DFT results

chalcopyrite BeGeAs2 by r²SCAN → net magnetic moment μ 0.00 Bohr magnetons per atom
monolayer SiH stacked on monolayer HfSe2 by r2SCAN+rVV10 with HSE06 band edges → CBO (SiH − HfSe2) 2.12 eV